near-interface Ge dangling bond with three Ge–Si back bonds in the SiO2/unstrained Si0.75Ge0.25(001) system, 0.5 Å into the Si0.75Ge0.25 from interface 2, total charge +1, reaction: Ge-H → bare Ge + H in a nearby bond by r²SCAN + harmonic transition-state theory (remark: one path at one site in one model; the products have a lower arrangement; only H's modes are counted; no tunnelling; the same calculation in HSE06 missed its lab check) => deuterium kinetic isotope effect (kH/kD) for the backward reaction at 125 °C 1.9, deuterium kinetic isotope effect (kH/kD) for the backward reaction at 400 °C 1.6
a Si dangling bond (backed by three C) near the interface of nitrided SiO2 on the polar faces of 4H-SiC, 0.7 Å into the 4H-SiC from interface 1, the Si face, (0001), of 4H-SiC against nitrided SiO2, total charge 0, reaction: Si• + NH3 → Si-NH2 + H by r²SCAN + harmonic transition-state theory (remark: one path at one site in one model; the bonds that change differ from those named; only H's modes are counted; no tunnelling; not checked against measurements) => deuterium kinetic isotope effect (kH/kD) for the backward reaction at 125 °C 1.1, deuterium kinetic isotope effect (kH/kD) for the backward reaction at 400 °C 1.3